Simulation summary

Crystal & Symmetry & Case & Method & Remark & Result \\
\hline
gaseous MoOCl(OH) & - & name: chloro(hydroxo)oxomolybdenum & ωB97X-D3(BJ) & - & Cl Hirshfeld spin population 0.11; Hirshfeld ρs(OH ligand) 0.08 \\
ZrCd & #129 & r²SCAN geometry & GGA-PBEsol & - & ρ₀λ product along a (constant mean free path approximation) 11.0 ×10⁻¹⁶ Ω m²; ρλ along the c axis at constant λ 21.8 ×10⁻¹⁶ Ω m²; resistivity-mean free path product ρλ in the constant-λ approximation (from the orientationally averaged conductivity) 13.2 ×10⁻¹⁶ Ω m² \\
amorphous SiO2 with a methylated surface, used as a model of SiOCH, having 2.8 Si-CH3 and 1.4 OH per square nanometer & - & tricarbonyl(trimethylenemethane)ruthenium adsorbed on a full inhibitor layer of acetic acid (bound by AcOH + OH* → C2H3O2* + H2O; 0.7 per nm²), in-plane cell area 1.45 nm² & HSE06-D3(BJ)//r2SCAN+rVV10 & not checked against measurements; one patch of a glass that a learned potential made; the slab may have a lower form & molecular adsorption energy, E(surface + molecule) − E(surface) − E(molecule) -0.59 eV \\
heazlewoodite-type Ni3Se2 & - & r²SCAN geometry & r2SCAN + SOC + Boltzmann transport with a constant mean free path & the same calculation in r2SCAN missed its lab check & apparent carrier conc. n_Hall at 295 K (from magnitude of avg. RH) 5.51 ×10²² cm⁻³; carrier Hall mobility normalised to a mean free path of 1 nm at 295 K 0.623 cm2/V·s \\
4H-SiC & P63mc & B on Si's site next to interstitial C, 4H polytype, charge +1, Cs symmetry, local vibrational mode: the 2nd highest of 5 & r²SCAN & - & harmonic vibrational wavenumber 1117 cm⁻¹; ω_harm (¹²C → ¹³C at the defect's C) 1094 cm⁻¹ \\
V_O near the interfaces of SiO2 on the two polar faces of 4H-SiC & - & 0.9 Å into the amorphous SiO2 from interface 1, the Si face, (0001), of 4H-SiC against SiO2, total charge 0, reaction: Si-Si + H2O → Si-OH + H-Si & r2SCAN+rVV10 & one path at one site in one model; the bonds that change differ from those named; an end point may not be fully relaxed; more than one step, with one saddle converged; not checked against measurements & saddle-point energy relative to the neutral site and H2O at infinite separation 1.35 eV \\
one Cu atom on free-standing monolayer 1H-NbS2 with two S vacancies, one in each face and as close as they can be & - & - & r2SCAN+rVV10 on rev-vdW-DF2 geometries & this method missed its lab check; noisy, as this method makes the sheet falsely magnetic & binding energy at the most stable site, relative to the free atom (positive = bound) 3.83 eV; penetration transition-state energy vs. free atom -2.55 eV; most favourable site energy, adatom on the perfect sheet taken as zero -0.37 eV; transition-state energy of through-layer migration, adatom on the pristine layer as reference 0.90 eV \\
splitting of adsorbed cyclo[CH(SiCl3)CHCHCHCH] into surface-bound cyclopentadienyl and SiCl3 on the silicon-terminated (210) face of TiSi (lattice constants b < c < a) & - & - & RPBE//rev-vdW-DF2 & the reactant is unbound in this method, so this means little & ETS − EIS, with the adsorbed reactant as initial state 1.15 eV \\